DFT results

o-HfO2 in Pca21, #29, Zr-Y pair (Zr_{Hf}–Y_{Hf}), charge +1, spin 1, about C1 symmetry, nucleus: Hf with 7 O at 2.02 to 2.18 Å, 2.18 Å from the atom with the most spin by HSE (remark: the electron may be partly the host's own; the isotropic part lacks core polarization) => isotropic component of the ¹⁷⁷Hf hyperfine tensor -14.6 MHz, ¹⁷⁷Hf anisotropic hyperfine parameter b (A∥ = a + 2b) -0.37 MHz